DFT results

cubic Ag (metallic silver) (Fm-3m, no. 225), interstitial hydrogen at an intrinsic stacking fault on the (111) plane | PBEsol on rescaled r2SCAN geometries (VASP) (remark: not checked against measurements) | segregation energy (on the lowest site in the fault, negative if bound): -0.027 eV
Ni(MeCp)2 adsorbed on bare Cu(111), associative (non-dissociative) adsorption at 1.14 nm⁻² | r2SCAN+rVV10 (remark: this method missed its lab check) | adsorption energy (negative if bound): -1.12 eV
amorphous In-Ga-O with In:Ga = 2:1, O atom (bonded to 2 In and 2 Ga; 2.59 Å from the defect) at an O vacancy holding one H (charge +1; as H on metal; the missing O was bonded to 3 In and 1 Ga; nearest metals In at 2.1 Å, Ga at 2.1 Å, In at 2.4 Å, In at 2.6 Å and In at 3.3 Å) | r2SCAN (remark: not checked against measurements; a learned potential made the glass; without the cell's charged background, about 0.2 eV higher per unit of positive charge; with the core hole its sign may differ) | initial-state O 1s binding-energy shift (relative to its element's mean in the defect-free film): 0.50 eV | initial-state O 1s binding-energy shift (relative to the same atom without the defect): 0.44 eV
a-Si3N4 with an areal density of 4.3 per nm² for NH2 and 4.3 per nm² for NH, reaction NH2* + OctPO3H2 → C8H18O3P* + NH3 (OctPO3H2 = octylphosphonic acid), supercell area 2.33 nm², p_gas = 10 Pa | transition-state theory on r2SCAN+rVV10 (remark: this method missed its lab check on sticking probabilities; its edge-sharing tetrahedra may be unusually reactive; one patch of a glass that a learned potential made; the slab has a lower form; with estimated vibrations) | Arrhenius activation energy of the reaction from the adsorbed state (250 °C): 0.72 eV | log10 of the prefactor of the reaction from the adsorbed state in s⁻¹ (250 °C): 13.8 | log10 of the rate constant of the reaction from the adsorbed state in s⁻¹ (250 °C): 6.9 | log10 of the reaction probability per collision (250 °C): 0.0
amorphous In-Ga-O with In:Ga = 3:1, O atom (of a hydroxyl; neighbours In at 2.25 Å (which has 6 O), Ga at 2.28 Å (5 O), In at 2.29 Å (4 O); H at 1.003 Å; 1.0 Å from the defect) at interstitial H (charge -1; as a hydroxyl; nearest metals In at 2.6 Å, In at 2.6 Å, In at 2.7 Å, Ga at 2.8 Å and Ga at 2.9 Å) | r2SCAN (remark: such values missed their lab check; a learned potential made the glass; it may ionize in a larger cell; metals trap two of the electrons, and in HSE06 such forms are almost never as stable as charge +1) | quadrupole coupling C_Q of ¹⁷O: 4.63 MHz | field-gradient asymmetry η: 0.72
(CH3)3CNH2 adsorbed on Si-terminated t-WSi2(112) | optB88-vdW//rev-vdW-DF2 (remark: the same calculation in rev-vdW-DF2 missed its lab check) | adsorption energy (negative if bound): -1.44 eV | formation energy (against CH4(g), NH3(g) and H2(g)): 1.16 eV
Cl substituting for Si at the coincidence interface of Si-terminated NiSi2(111) with Ti-terminated TiN(111), 1 solute per 0.88 nm², 7:12 surface unit cell match, twist angle 10.9°, TiN strain -2.8% and -2.8% | PBEsol (remark: not checked against measurements; an idealized interface, with no sites tried inside the TiN) | segregation energy from a substitutional site in bulk NiSi2 (negative if bound) (most stable site): -1.39 eV
rutile tin(IV) oxide, In substituting for Sn (In(Sn)), charge state -1 | HSE06 | distance from In to O (the 2 nearest O): 2.12 Å | stretching force constant between In and O (the 2 nearest O): 6.4 eV/Å² | distance from In to O (the 3rd to 6th nearest O): 2.14 Å | stretching force constant between In and O (the 3rd to 6th nearest O): 5.8 eV/Å²
amorphous phase of SiO2, one H2 molecule, at the top of the barrier for crossing a ring of 9 Si and 9 O at one periodic cell's bottleneck, centred 2.6 Å from the nearest atom of the undisturbed structure, closest gas–glass contact H–O 2.39 Å | r2SCAN+rVV10 (remark: a learned potential made the glass; one of the path's saddles is unconfirmed, so the barrier may be too low) | harmonic wavenumber of the guest with the glass held still (highest mode): 4400 cm-1 | harmonic wavenumber of the guest with the glass held still (2nd highest mode): 450 cm-1 | harmonic wavenumber of the guest with the glass held still (3rd highest mode): 260 cm-1 | harmonic wavenumber of the guest with the glass held still (4th highest mode): 190 cm-1 | harmonic wavenumber of the guest with the glass held still (5th highest mode): 130 cm-1
hafnon (hafnium(IV) silicate), missing Si atom (v(Si)), M_tot = 1 μ_B at q = -1, M_tot = 2 μ_B at q = -2, metastable state at q = -2 | r2SCAN (remark: one charge is never the lowest (negative U); a lower electronic state was found; such energies were too low in their lab check) | vertical photoionization energy (electron release from charge -2): 1.90 eV | vertical emission energy if radiative (hole capture at charge -2): 4.10 eV
SiCl4 on fluorinated α-Al2O3(1-102), terminal F density 8.2 nm⁻², bridging F density 8.2 nm⁻², associative (non-dissociative) adsorption at 0.82 nm⁻² | r2SCAN+rVV10 (remark: not checked against measurements; the surface is metastable, as it has a lower form; at best metastable, as a reacted form is lower in r2SCAN+rVV10) | adsorption energy (negative if bound): -1.33 eV
4-layer stack of BN in Ab Bc Cb Ac stacking, stacking written from the bottom layer up, anion sites capitalized | rev-vdW-DF2 (remark: not checked against measurements) | calculated band gap: 4.12 eV